{"compound": "Zr2CuGe4", "space_group": "Cmcm", "system": "r2SCAN structure, axes c < a < b", "method": "PBEsol + Boltzmann transport with a constant mean free path", "remark": "the same calculation in r2SCAN missed its lab check; so anisotropic that a polycrystal's value can lie far from the mean", "weak-field ordinary Hall coefficient at 295 K with the magnetic field along the a axis [×10⁻¹⁰ m³/C]": 11.0, "weak-field ordinary Hall coefficient at 295 K with the magnetic field along the b axis [×10⁻¹⁰ m³/C]": 2.81, "ordinary Hall resistivity per unit field ρ_H/B at 295 K for weak B along c (negative for electron-like conduction) [×10⁻¹⁰ m³/C]": 12.0, "ordinary Hall coefficient R_0 in the weak-field limit at 295 K, averaged over directions (negative for electron-like carriers) [×10⁻¹⁰ m³/C]": 8.61}
{"compound": "the gas-phase dissociative ionization e⁻ + ZrH2F → ZrH2⁺ + F + 2 e⁻", "method": "CCSD(T)//ωB97X-D3(BJ)", "remark": "not checked against measurements", "0 K thermochemical limit for the reaction [eV]": 13.97}
{"compound": "HfO2:Gd,Sc (Pbcn, cation fractions 6.25% Gd and 6.25% Sc, compensating V_O on 3.12% of O sites)", "system": "zero pressure, one Hf28Gd2Sc2O62 SQS", "method": "r2SCAN+rVV10", "effective coordination of Gd atoms": 5.6, "mean bond length of gadolinium atoms [Å]": 2.273, "effective coordination of Hf atoms": 5.7, "mean bond length of hafnium atoms [Å]": 2.078, "effective coordination of Sc atoms": 4.9, "mean bond length of scandium atoms [Å]": 2.056}
{"compound": "dissociation of adsorbed TiI4 into TiI3* and I* on Si-terminated C54 TiSi2(111)", "method": "rev-vdW-DF2", "remark": "the saddle has no imaginary mode on a rigid slab; the saddle is mainly another motion than the bond's breaking", "breaking Ti-I bond distance at the TS [Å]": 2.65, "q_Bader(ads) at the TS [e]": -0.39, "zero-point vibrational energy correction to the forward reaction barrier [eV]": 0.00}
{"compound": "β-Si3N4(0001) surface terminated with 6.0 OH nm⁻² and 6.0 NH nm⁻²", "system": "reaction N-H* + Mo(NMe2)4 → N-Mo(NMe2)3* + HNMe2 (Mo(NMe2)4 = tetrakis(dimethylamido)molybdenum), 10 Pa gas pressure, 1.50 nm² cell", "method": "transition-state theory on r2SCAN+rVV10", "remark": "this method missed its lab check on sticking probabilities; a higher saddle may lie on the way; an unconfirmed saddle; its electronic state is in doubt; the slab has a lower form; with estimated vibrations", "base-10 logarithm of the Arrhenius A factor for reaction from the adsorbed precursor state in s⁻¹ at 250 °C": 9.9, "log10 of the rate constant from the adsorbed state in s⁻¹ at 250 °C": -2.5}
{"compound": "polar o-ZrO2 with 3.12% of the cations replaced by Ca and 1.56% of the O sites left vacant as compensation", "system": "+3% biaxial strain relative to the polar phase's (111) plane, lowest-energy orientation for this phase, one Zr31CaO63 SQS cell", "method": "HSE06 on r2SCAN+rVV10 geometries", "remark": "not checked against measurements", "ΔE relative to the polar Pca2_1 film [meV per formula unit]": 0.0}
{"compound": "Mo3Al", "space_group": "Pm-3n", "system": "bound O–vacancy pair, with the vacancy on the Mo site,, O neighboring 1 Al and 3 Mo, vacancy creation included, reference states: O2(g) for added O, elemental molybdenum for removed Mo", "method": "r2SCAN", "remark": "not checked against measurements", "dissolution energy neglecting zero-point vibrations [eV]": 1.12, "E_sol (with ZPE) [eV]": 1.14}
{"compound": "hydroxylated (-111) surface of monoclinic ZrO2, with 4.5 bridging OH groups per nm²", "system": "reaction O-H* + Ru(EtCp)2 → O-Ru(EtCp)* + EtCpH (Ru(EtCp)2 = bis(ethylcyclopentadienyl)ruthenium) at a full inhibitor layer of 3-hexyne (bound by hexyne + H* → C6H11*; 3.0 per nm²), 10 Pa gas pressure, 1.33 nm² cell", "method": "transition-state theory on rev-vdW-DF2//r2SCAN+rVV10", "remark": "not checked against measurements; from a constrained structure, not a true saddle; the final products' energy is unknown; with estimated vibrations", "log10 of the net turnover frequency in s⁻¹ at 150 °C, neglecting competing reactions": -61.5, "log10 of the net turnover frequency in s⁻¹ at 250 °C, neglecting competing reactions": -50.1, "log10 of the net turnover frequency in s⁻¹ at 350 °C, neglecting competing reactions": -42.4}
{"compound": "SiMe3(OEt) adsorbed on bare θ-TaN(0001), ending in Ta", "system": "1.12 intact molecules per nm²", "method": "vdW-DF2", "remark": "the same calculation in r2SCAN+rVV10 missed its lab check; the surface is metastable, as it has a lower form; at best metastable, as a reacted form is lower in r2SCAN+rVV10", "E_ad (negative values indicate attraction to the surface) [eV]": -0.50}
{"compound": "SiO2 (amorphous, ordinary density, from bond switching)", "system": "one Ar atom, single-cell bottleneck in a ring containing 8 silicon and 8 oxygen atoms, center-to-nearest-atom distance 2.03 Å in the pristine glass, closest approach 2.62 Å between Ar and O", "method": "r2SCAN on r2SCAN+rVV10 geometries", "remark": "the same calculation in r2SCAN+rVV10 missed its lab check on average over such films; the glass is a bond-switching model", "gas permeation barrier, taken as the maximum insertion energy along the easiest path through the glass with respect to the free gas [eV]": 1.44, "percolation barrier for diffusion through the glass, measured from the deepest site [eV]": 1.52}
{"compound": "C", "space_group": "Fd-3m", "system": "Sb on C's site, in its lowest form at each charge", "method": "HSE06", "trace of the relaxation volume tensor for q = +1, E_F at the VBM [Å^3]": 16.6, "relaxation volume ΔV_rel of the +1 charge state, Fermi energy at the conduction band edge [Å^3]": 17.5, "strain derivative of the defect formation energy, dE_f/dε, for biaxial tension in the (001) plane, q = +1, E_F at the VBM [meV/%]": -860, "dE^f/dε under [110] uniaxial tension, charge state +1, E_F = E_V [meV/%]": -426}
{"compound": "isolated slab with 12 metal-atom layers built from bulk ferroelectric Pca21 Hf0.5Zr0.5O2 in the (001) orientation", "system": "spontaneous polarization along c, Hf and Zr on alternating atomic planes, 1 F⁻ per 26 Å² added at the positive surface with an equal number of O exchanged for F at the negative one", "method": "LDA on r2SCAN+rVV10 geometries", "remark": "not checked against measurements; rough, as the bare film leaves this phase", "per-pair energy of placing charges on the bare film's surfaces by reaction with HF and elimination of H2O (negative means energetically favourable) [eV]": -2.956}